First-principles data

| Crystal | Space group | Case | Theory | Remark | Result | experimental value |
|---|---|---|---|---|---|---|
| ScSeF | Pmmn, no. 59 | - | r2SCAN+D3(BJ) | - | formation energy from the elements -2.87 eV per atom | - |
| SrGeCl6 | Fm-3m, no. 225 | - | HSE06 | - | polycrystalline Poisson's ratio ν (Hill average) 0.343 | - |
| K3Ag2AuAs2 | C2/m | -1.2% biaxial strain in the (001) plane | PBEsol | - | hole effective mass m_h* harmonically averaged over directions 0.348 m0; energy relative to the unstrained structure 1.240 meV atom⁻¹; average in-plane stress (σ_xx + σ_yy)/2 (tensile > 0) -0.613 GPa | - |
| Sc2PtAl4Sn2 | I4/mmm, no. 139 | - | LDA | - | density of states N(E) averaged over approximately E_F ± 0.2 eV 0.413 states/eV per atom | - |
| NbPt2 | Immm, no. 71 | - | PBEsol+DMFT | - | largest persistent d-electron local moment in the paramagnet 0.088 μ_B; largest instantaneous d-shell magnetic moment 1.721 μ_B; quasi-particle mass in units of the bare band mass 1.060 | - |
| Sn3GeO8 | Pmmm | -0.5% biaxial strain in the (010) plane | LDA | - | hole effective mass m_h* harmonically averaged over directions 1.599 m0 | - |
| Ce2Pt4ZnSn3 | P-4m2, no. 115 | (110) biaxial strain, ε = -1.5% | PET-OMat-S (machine-learned potential) | - | energy relative to the unstrained structure 0.087 meV atom⁻¹; average in-plane stress (σ_xx + σ_yy)/2 (tensile > 0) -0.114 GPa | - |
| Ru3Co2Al5 | R-3m, no. 166 | - | LDA | - | density of states N(E) averaged over approximately E_F ± 0.2 eV 0.655 states/eV per atom | - |
| NaBa2O6At | Fm-3m, no. 225 | - | PBEsol | - | arithmetic mean of the Voigt and Reuss shear moduli 47.79 GPa; isotropic Young's modulus in the Voigt–Reuss–Hill (VRH) scheme 119.7 GPa; second-order elastic constant C11 154.8 GPa; second-order elastic constant C12 43.34 GPa; second-order elastic constant C44 43.14 GPa | - |
| Ca3Ta2O3Te4 | P63, no. 173 | - | SevenNet-l3i5 (machine-learned potential) | - | B_0 41 GPa | - |
| Ca3SrNb2O9 | P-3m1, no. 164 | - | r2SCAN | - | m_e* 0.74 m0 | - |
| Ga7N6Sb | R3m, no. 160 | - | PET-OMat-S (machine-learned potential) | - | lowest ω_opt(Γ) (< 0 if imaginary) 27.75 cm-1 | - |
| 1T-niobium disulphide | - | - | LDA (VWN) | - | computed E_g 0.00 eV | NbS2 (2H, P63/mmc): band gap = 0 eV (a metal, no gap) |
| La2S2HF | P-6m2 | on the lattice of La2Se2HF | TASK | - | hole effective mass m_h* harmonically averaged over directions 1.175 m0 | - |
| SrB2PtO6 | R-3, no. 148 | - | BEEF-vdW | - | formation energy from the elements -2.08 eV per atom | - |
| C8H7BrO2Ru | P-1, no. 2 | - | GW (G0W0@r2SCAN) | - | computed smallest direct gap 4.924 eV | - |
| Rb2PbBr4 | C2/m, no. 12 | - | M05-2X | - | computed smallest direct gap 6.410 eV | - |
| Ca3Mg | Cmcm, no. 63 | -0.75% uniaxial deformation along [001] | MEAM (force field) | - | average volume per atom 36.9 Å³ per atom | - |
| 2H-tantalum(IV) sulfide | - | - | MS-PBEl | doubtful: it includes the strain energy of another functional's geometry | energy relative to the P42/mnm phase -201.5 meV atom⁻¹ | - |
| HfTa2VS8 | P2/m, no. 10 | - | LDA | - | computed E_g 0.00 eV | - |
| C4H12Si | Pnma, no. 62 | pressurized to 4 GPa | non-SCC DFTB+LJ (tight binding) | doubtful | hole effective mass m_h* harmonically averaged over directions 8.823 m0 | - |
| Nb2WSiGe5 | C2, no. 5 | - | PBEsol | - | density of states N(E) averaged over approximately E_F ± 0.2 eV 0.347 states/eV per atom; arithmetic mean of the Voigt and Reuss shear moduli 126.6 GPa; isotropic Young's modulus in the Voigt–Reuss–Hill (VRH) scheme 305.6 GPa; polycrystalline Poisson's ratio ν (Hill average) 0.207; polycrystalline longitudinal sound velocity 6.105 km s⁻¹; transverse wave speed c_T in a polycrystalline solid 3.712 km s⁻¹ | - |
| Sc2SSe2 | R3m | - | LDA | - | m_e* 0.58 m0 | - |
| KCNS | Pbcm | - | LDA | doubtful | hole effective mass m_h* harmonically averaged over directions 1.242 m0 | - |